First-principles data

the gas-phase dissociation GeH3Me⁺ (in loosely held pieces) → GeH2Me + H⁺
functional: ωB97M-V//ωB97X-D3(BJ)
remark: not checked against measurements
dissociation energy at 0 K: 7.40 eV

gas-phase dissociation SiH2(tBu)⁻ → SiH2⁻ + tBu
functional: ωB97M-V//ωB97X-D3(BJ)
remark: not checked against measurements
dissociation energy at 0 K: 2.64 eV